r²SCAN+D3(BJ)-ATM run on alpha-zinc orthovanadate, In incorporated on the Zn sublattice (site 1 of 2), 1/6 substitution finished: total spin magnetic moment of the cell = 1 μB, maximum local spin moment = 0.382 μB
HSE run on Zn6S3Se2Te (C222), neutral Se vacancy, 24-atom cell finished: calculated widest DOS gap near the Fermi level E_F = 2.361 eV, calculated energy separation between the highest filled and lowest empty states = 2.361 eV
DFT-LDA run on orthorhombic CaSe4Y2 (Imma, No. 74) (remark: doubtful: it includes the strain energy of another functional's geometry) finished: formation energy = -1.96 eV/atom
PET-OMat-S (machine-learned potential) run on tetragonal AsNZr2 (P4/mmm, No. 123) (remark: without LO-TO splitting) finished: highest optical phonon frequency at Γ = 351 cm^-1
GGA-PBEsol run on monoclinic AuBiO2 (C2/m, No. 12), neutral Bi-on-Au antisite (site 2 of 2), 32-atom supercell (remark: doubtful) finished: total spin magnetic moment of the cell = 0.122 μB
HISS+SOC run on monoclinic B2Ba2MgS6 (C2/m, No. 12), (100) surface plane, 14.9 Å thick film finished: CBM depth below vacuum = 2.19 eV
GGA-PBEsol run on tetragonal AsB4P2Sb (P-4m2, No. 115), Te incorporated on the As sublattice, 1/8 substitution (remark: doubtful) finished: substitutional energy = 2.24 eV
optB88-vdW run on rhombohedral HfLi2O6Te (R3, No. 146), N incorporated on the O sublattice (4-fold site), 1/24 substitution finished: total spin magnetic moment of the cell = 1 μB, maximum local spin moment = 0.545 μB